Calculated properties

DFT (r2SCAN) run on substitutional W on Ni sites at the Σ3 (112)[1-10] STGB in CsCl-structured NiAl, areal solute density 1.24 atoms/nm² finished: minimum W-Al distance = 2.51 Å, minimum W-Ni distance = 2.80 Å, QTAIM (Bader) atomic charge of the W solute = -3.09 e, grain boundary expansion relative to the clean boundary, measured along the boundary normal = 0.06 Å